First-principles data

rev-vdW-DF2//r2SCAN+rVV10 gives the reaction Cl(g) → Cl(surface) on Ta(110) surface carrying 3.3 adsorbed chlorine atoms per nm², with no termination before adsorption (0.92 nm² surface cell) (remark: r2SCAN+rVV10 missed its lab check) a mean reaction energy (from zero up to this coverage) of -4.83 eV.
HSE06 hybrid DFT gives Hfᵢ in tetragonal rutile O₂Sn (most stable configuration on the diffusion path) (remark: not checked against measurements) a relaxation volume (charge +4, Fermi level at the valence band top) of 17.8 Å³ and a relaxation volume (charge +4, Fermi level at the conduction band bottom) of 53.0 Å³.